TASK gives H_i close to the Ge(001)–HfO2 boundary (1.2 Å into the Ge from interface 2, the lower (001) face of Ge against HfO2, bonded to 1 O at charge +1, bonded to 1 O at charge -1) (remark: one site in one model; shallow levels aren't counted; includes a wider rearrangement of the stack; the H stays a proton, with its electrons on the stack's own atoms; its depth differs with its charge) a most stable defect charge state with the Fermi energy at the top of the germanium valence band of 1 e and a stable charge state with the Fermi level at the conduction band minimum of Ge of -1 e.